GaAgI$_4$ (I-4) / r²SCAN / optical permittivity ε$_{opt}$: 4.32
PtGeSe (P2$_1$3) / r²SCAN / optical permittivity ε$_{opt}$: 20.22 / minimum optical vibrational frequency: 102 cm⁻¹ / highest zone-centre phonon wavenumber with the longitudinal-optical (LO) correction: 254 cm⁻¹ / greatest of the three principal refractive indices: 4.50 / average Born effective charge of Pt: -2.72 e